crystal, symmetry, functional, mean electron mass [electron masses]
Cr(O2)F2, "C2/m, #12", r2SCAN+rVV10, 1.60
Rb6I5, "C2/m, #12", r2SCAN+rVV10, 2.10
Rb8Br3Cl4, "C2/m, #12", r2SCAN+rVV10, 0.79
Ca2CoRuO6, "P-1, #2", r2SCAN+U, 1.40
CaBiF6, "R-3, #148", r2SCAN, 23.00
Ba5Sb3, "P6_3/mcm, #193", r2SCAN+rVV10, 0.66
Ba7Bi(BO3)6, "R-3, #148", r2SCAN, 21.00
RbTlFe2I8, "C2/m, #12", r2SCAN+U+rVV10, 15.00
CrV2O6, "P-1, #2", r2SCAN+U, 4.50
HgCrF6, "P-1, #2", r2SCAN+U, 22.00
Ag2NiCoF7, "Imma, #74", r2SCAN+U, 8.40
Cu3ZnF8, "P1, #1", r2SCAN, 22.00
Li3PbMnO6, "P1, #1", r2SCAN, 11.00
Ba2Fe3O8, "P-1, #2", r2SCAN+U, 3.40
CoP2O7, "P2_1, #4", r2SCAN+U, 20.00
RbMnH2Cl8, "P-1, #2", r2SCAN+U+rVV10, 1.70
V3TeBr4Cl3, "P1, #1", r2SCAN+U+rVV10, 16.00